[r2SCAN+rVV10] vacancy-ordered double perovskite Cl₆HfK₂: hole mass in the heaviest direction = 1.83 mₑ, holes' distance to the next band at their edge = 0.00 eV, electrons' least distance to the next band, among the states near their edge = 0.00 eV, holes' least distance to the next band, among the states near their edge = 0.00 eV, mean mass of the heavier carrier = 1.88 mₑ, ratio of the heavier carrier's mean mass to the lighter one's = 1.03
[r2SCAN] NaO₉Os₃ (P-3m1, #164): calculated band gap = 0.00 eV